Computed values

* cristobalite-type BPO4 in I-4: GGA-PBEsol formation energy -2.42 eV per atom
* PtAs2 (platinum diarsenide) in No. 205: HSE03 calculated smallest valence-to-conduction band gap at the same k-point 1.346 eV
* K2Sb2Al2O7 in No. 164: r2SCAN+rVV10 hole effective mass (harmonic mean over directions) 3.147 mₑ
* ordered Mg0.25Zn0.75Te in No. 215: PET-OMAD-S (machine-learned potential) formation energy -0.50 eV per atom